Computed values

r2SCAN meta-GGA predicts that an O atom (neighbours In at 2.10 Å (which has 5 O), In at 2.12 Å (6 O), In at 2.13 Å (5 O), In at 2.56 Å (6 O); 2.59 Å from the defect) at interstitial H (charge -1; as H on metal; nearest metals Ga at 1.5 Å, In at 2.5 Å, Ga at 2.6 Å, Ga at 3.1 Å and In at 3.4 Å) in amorphous indium gallium oxide with an atomic In:Ga ratio of 2:1 (remark: not checked against measurements; a learned potential made the glass; usually not the lowest form at this charge; includes a lasting rearrangement of the glass; without the cell's charged background, about 0.2 eV higher per unit of positive charge; with the core hole its sign may differ) has an initial-state O 1s binding-energy shift (relative to its element's mean in the defect-free film) of -0.29 eV and an initial-state O 1s binding-energy shift (relative to the same atom without the defect) of -0.38 eV.

r2SCAN meta-GGA predicts that an O atom (bonded to 1 In, 1 Ga and 2 Zn; 3.06 Å from the defect) at interstitial H (charge -1; as H on metal; nearest metals Zn at 1.7 Å, Ga at 2.0 Å, Zn at 2.0 Å, Ga at 3.1 Å and Zn at 3.2 Å) in amorphous 2:1:2 indium-gallium-zinc oxide (remark: not checked against measurements; a learned potential made the glass; usually not the lowest form at this charge; without the cell's charged background, about 0.2 eV higher per unit of positive charge; with the core hole its sign may differ) has an initial-state O 1s binding-energy shift (relative to its element's mean in the defect-free film) of 0.28 eV and an initial-state O 1s binding-energy shift (relative to the same atom without the defect) of -0.15 eV.

r2SCAN meta-GGA predicts that an O atom (bonded to 1 In, 1 Ga and 1 Zn; to 2 In, 1 Ga and 1 Zn without the defect; 3.21 Å from the defect) at an O vacancy (charge +2; the missing O was bonded to 1 In and 1 Ga; nearest metals In at 2.3 Å, Zn at 2.9 Å, Ga at 3.1 Å, In at 3.2 Å and In at 3.3 Å) in a-InGaZnO4 obtained at a quenching rate of 3 K ps⁻¹ (remark: not checked against measurements; a learned potential made the glass; includes a lasting rearrangement of the glass; without the cell's charged background, about 0.2 eV higher per unit of positive charge; with the core hole its sign may differ) has an initial-state O 1s binding-energy shift (relative to its element's mean in the defect-free film) of 0.51 eV and an initial-state O 1s binding-energy shift (relative to the same atom without the defect) of -0.11 eV.

r2SCAN meta-GGA predicts that interstitial H (charge +1) in amorphous In-Ga-Zn oxide (In:Ga:Zn = 2:1:3) (remark: not checked against measurements; a learned potential made the glass; without the cell's charged background, about 0.2 eV higher per unit of positive charge; with the core hole its sign may differ; some sites include a lasting rearrangement of the glass) has an initial-state O 1s binding-energy shift (averaged over the O other than a hydroxyl's within 4 Å of the defect, relative to the same atoms without it, mean over 29 sites) of 0.09 eV, an initial-state O 1s binding-energy shift (averaged over the O other than a hydroxyl's within 4 Å of the defect, relative to the same atoms without it, lowest of 29 sites) of -0.10 eV and an initial-state O 1s binding-energy shift (averaged over the O other than a hydroxyl's within 4 Å of the defect, relative to the same atoms without it, highest of 29 sites) of 0.22 eV.

r2SCAN meta-GGA gives an O atom (bonded to 3 Ga; 3.18 Å from the defect) at interstitial H (charge -1; as H on metal; nearest metals Ga at 1.6 Å, Ga at 2.5 Å, Ga at 3.0 Å, Ga at 3.2 Å and Ga at 3.3 Å) in amorphous Ga2O3 (remark: not checked against measurements; a learned potential made the glass; usually not the lowest form at this charge; includes a lasting rearrangement of the glass; without the cell's charged background, about 0.2 eV higher per unit of positive charge; with the core hole its sign may differ) an initial-state O 1s binding-energy shift (relative to its element's mean in the defect-free film) of -0.30 eV and an initial-state O 1s binding-energy shift (relative to the same atom without the defect) of -0.41 eV.

r2SCAN meta-GGA predicts that an O atom (bonded to 1 Ga and 3 Zn; 3.18 Å from the defect) at an O vacancy holding two H (charge +2; as one H on metal and a hydroxyl; the missing O was bonded to 2 Ga and 1 Zn; nearest metals Ga at 1.7 Å, Zn at 2.0 Å, Ga at 2.9 Å, Zn at 3.0 Å and Ga at 3.3 Å) in amorphous Ga-Zn oxide (Ga:Zn = 1:5) (remark: not checked against measurements; a learned potential made the glass; without the cell's charged background, about 0.2 eV higher per unit of positive charge; with the core hole its sign may differ) has an initial-state O 1s binding-energy shift (relative to its element's mean in the defect-free film) of 0.36 eV and an initial-state O 1s binding-energy shift (relative to the same atom without the defect) of 0.81 eV.

r2SCAN meta-GGA predicts that an O atom (bonded to 1 Ga and 2 Zn; 3.30 Å from the defect) at an O vacancy (charge 0; the missing O was bonded to 1 Ga and 3 Zn; nearest metals Zn at 1.5 Å, Ga at 1.6 Å, Zn at 2.0 Å, Zn at 2.7 Å and Zn at 3.5 Å) in amorphous 1:3:6 indium-gallium-zinc oxide (remark: not checked against measurements; a learned potential made the glass; with the core hole its sign may differ) has an initial-state O 1s binding-energy shift (relative to its element's mean in the defect-free film) of -0.47 eV and an initial-state O 1s binding-energy shift (relative to the same atom without the defect) of -0.52 eV.

r2SCAN meta-GGA predicts that an O atom (bonded to 3 In and 1 Ga; 2.87 Å from the defect) at interstitial H (charge -1; as a hydroxyl; nearest metals Ga at 2.4 Å, Ga at 2.5 Å, In at 2.6 Å, In at 2.7 Å and Zn at 3.2 Å) in amorphous In-Ga-Zn oxide (In:Ga:Zn = 3:1:2) (remark: not checked against measurements; a learned potential made the glass; it may ionize in a larger cell; metals trap two of the electrons, and in HSE06 such forms are almost never as stable as charge +1; without the cell's charged background, about 0.2 eV higher per unit of positive charge; with the core hole its sign may differ) has an initial-state O 1s binding-energy shift (relative to its element's mean in the defect-free film) of 0.18 eV and an initial-state O 1s binding-energy shift (relative to the same atom without the defect) of 0.01 eV.

r2SCAN meta-GGA predicts that an O atom (bonded to 3 Ga; 3.46 Å from the defect) at interstitial H (charge -1; as a hydroxyl; nearest metals Ga at 2.3 Å, Ga at 2.8 Å, Ga at 2.8 Å, Ga at 2.8 Å and Ga at 3.2 Å) in amorphous indium gallium oxide with an atomic In:Ga ratio of 1:5 (remark: not checked against measurements; a learned potential made the glass; the structure isn't a minimum in HSE06; metals trap two of the electrons, and in HSE06 such forms are almost never as stable as charge +1; without the cell's charged background, about 0.2 eV higher per unit of positive charge; with the core hole its sign may differ) has an initial-state O 1s binding-energy shift (relative to its element's mean in the defect-free film) of 0.37 eV and an initial-state O 1s binding-energy shift (relative to the same atom without the defect) of -0.20 eV.

r2SCAN meta-GGA gives an O atom (bonded to 2 Ga and 1 Zn; 3.45 Å from the defect) at interstitial H (charge -1; as a hydroxyl; nearest metals Ga at 2.3 Å, Zn at 2.4 Å, In at 3.0 Å, Ga at 3.1 Å and In at 3.1 Å) in amorphous 1:1:2 indium-gallium-zinc oxide (remark: not checked against measurements; a learned potential made the glass; it may ionize in a larger cell; metals trap two of the electrons, and in HSE06 such forms are almost never as stable as charge +1; without the cell's charged background, about 0.2 eV higher per unit of positive charge; with the core hole its sign may differ) an initial-state O 1s binding-energy shift (relative to its element's mean in the defect-free film) of 0.17 eV and an initial-state O 1s binding-energy shift (relative to the same atom without the defect) of -0.15 eV.

r2SCAN meta-GGA predicts that an O atom (bonded to 2 In and 2 Zn; 3.50 Å from the defect) at interstitial H (charge -1; as H on metal; nearest metals Zn at 1.6 Å, Zn at 1.7 Å, In at 2.9 Å, In at 3.3 Å and Zn at 3.6 Å) in amorphous indium zinc oxide with an atomic In:Zn ratio of 2:1 (remark: not checked against measurements; a learned potential made the glass; usually not the lowest form at this charge; includes a lasting rearrangement of the glass; without the cell's charged background, about 0.2 eV higher per unit of positive charge; with the core hole its sign may differ) has an initial-state O 1s binding-energy shift (relative to its element's mean in the defect-free film) of 0.04 eV and an initial-state O 1s binding-energy shift (relative to the same atom without the defect) of -0.17 eV.

r2SCAN meta-GGA gives an O atom (bonded to 3 Ga; 2.75 Å from the defect) at an O vacancy holding one H (charge -1; as H on metal; the missing O was bonded to 2 Ga and 1 Zn; nearest metals Ga at 1.7 Å, Ga at 2.0 Å, Zn at 2.2 Å, Ga at 3.6 Å and Ga at 3.6 Å) in amorphous Ga-Zn oxide (Ga:Zn = 1:1) (remark: not checked against measurements; a learned potential made the glass; metals trap two of the electrons; without the cell's charged background, about 0.2 eV higher per unit of positive charge; with the core hole its sign may differ) an initial-state O 1s binding-energy shift (relative to its element's mean in the defect-free film) of 0.63 eV and an initial-state O 1s binding-energy shift (relative to the same atom without the defect) of -0.12 eV.

r2SCAN meta-GGA gives an O atom (bonded to 1 Ga and 2 Zn; 2.86 Å from the defect) at an O vacancy (charge +2; the missing O was bonded to 1 Ga and 3 Zn; nearest metals Zn at 2.1 Å, Zn at 2.3 Å, Zn at 2.5 Å, Ga at 3.1 Å and Zn at 3.3 Å) in amorphous gallium zinc oxide with an atomic Ga:Zn ratio of 1:2 (remark: not checked against measurements; a learned potential made the glass; includes a lasting rearrangement of the glass; without the cell's charged background, about 0.2 eV higher per unit of positive charge; with the core hole its sign may differ) an initial-state O 1s binding-energy shift (relative to its element's mean in the defect-free film) of 0.01 eV and an initial-state O 1s binding-energy shift (relative to the same atom without the defect) of 0.27 eV.

r2SCAN meta-GGA predicts that an O atom (bonded to 2 In, 1 Ga and 1 Zn; 2.58 Å from the defect) at an O vacancy holding one H (charge +1; as H on metal; the missing O was bonded to 1 In, 2 Ga and 1 Zn; nearest metals Ga at 1.9 Å, In at 2.4 Å, Zn at 2.5 Å, Ga at 2.6 Å and Ga at 3.5 Å) in amorphous In-Ga-Zn oxide (In:Ga:Zn = 3:2:1) (remark: not checked against measurements; a learned potential made the glass; without the cell's charged background, about 0.2 eV higher per unit of positive charge; with the core hole its sign may differ) has an initial-state O 1s binding-energy shift (relative to its element's mean in the defect-free film) of 0.56 eV and an initial-state O 1s binding-energy shift (relative to the same atom without the defect) of 0.40 eV.

r2SCAN meta-GGA gives an O atom (bonded to 2 Ga and 1 Zn; 2.92 Å from the defect) at an O vacancy (charge 0; the missing O was bonded to 3 Ga; nearest metals Ga at 1.4 Å, Ga at 1.5 Å, Ga at 2.8 Å, Ga at 3.4 Å and Ga at 3.6 Å) in amorphous gallium zinc oxide with an atomic Ga:Zn ratio of 2:1 (remark: not checked against measurements; a learned potential made the glass; includes a lasting rearrangement of the glass; with the core hole its sign may differ) an initial-state O 1s binding-energy shift (relative to its element's mean in the defect-free film) of -0.03 eV and an initial-state O 1s binding-energy shift (relative to the same atom without the defect) of -0.24 eV.

r2SCAN meta-GGA gives an O atom (bonded to 3 Ga and 1 Zn; 3.96 Å from the defect) at an O vacancy holding one H (charge +1; as H on metal; the missing O was bonded to 3 Ga; nearest metals Ga at 1.9 Å, Ga at 2.0 Å, Ga at 2.3 Å, Ga at 3.4 Å and Ga at 3.4 Å) in amorphous Ga-Zn oxide (Ga:Zn = 5:1) (remark: not checked against measurements; a learned potential made the glass; without the cell's charged background, about 0.2 eV higher per unit of positive charge; with the core hole its sign may differ) an initial-state O 1s binding-energy shift (relative to its element's mean in the defect-free film) of -0.12 eV and an initial-state O 1s binding-energy shift (relative to the same atom without the defect) of -0.06 eV.